Simulation summary

| crystal | system | functional | remark | segregation energy from a substitutional site in bulk RuAl (negative if bound) (most stable site) [eV] |
|---|---|---|---|---|
| Sn substituting for Al at the Σ5 (310)[001] symmetric tilt grain boundary in CsCl-type RuAl | one solute atom per 0.84 nm² | PBEsol | not checked against measurements | -0.14 |